Calculated properties

At the ωB97M-V/SMD//B3LYP-D4 level, the third transition state in the aqueous cleavage of the Ti-N bond of Ti(OH)3-NH2 (a cluster model of the oxidised surface of a nitride of Ti) by H2O2 (keeping its O-O bond) (3 further explicit waters, etchant at 1 mol/L, a path on which the metal first binds the new group; at this point: Ti-O forms and H transfer) shows a Ti-N Wiberg bond order (bond to the leaving group) of 0.35, an intrinsic atomic orbital charge on the central Ti of 1.49 e, an intrinsic atomic orbital charge on the leaving N of -0.77 e and a Ti-O Wiberg bond order (forming bond) of 0.49.
At the rev-vdW-DF2 level, the O2* → 2 O* step over Ru(0001) with ethylcyclopentadienyl (EtCp) preadsorbed at 1.9 ligands/nm² (simulation cell of 1.59 nm² in the surface plane) (remark: this method missed its lab check on clean surfaces' barriers; an adsorbed state may be short-lived; no saddle, as the path falls straight to the products; the top lies below the separated reactants or products) shows an energy of the proposed path's top above the adsorbed reactant of -0.02 eV.
According to ωB97M-V//ωB97X-D3(BJ), the gas-phase dissociation BCl2(OtBu)⁺ → BCl2⁺ + OtBu (remark: not checked against measurements) has a dissociation energy at 0 K of 2.98 eV.
According to r2SCAN-D4/SMD//B3LYP-D4 with no outer waters and a literature proton hydration energy, the aqueous half-reaction [Ru(H2O)6]³⁺ + e⁻ ⇌ [Ru(H2O)6]²⁺ (remark: the same calculation in ωB97M-V/SMD missed its lab check; the method's mean absolute error on like measurements is 0.26 V) has a standard reduction potential vs SHE of 0.49 V.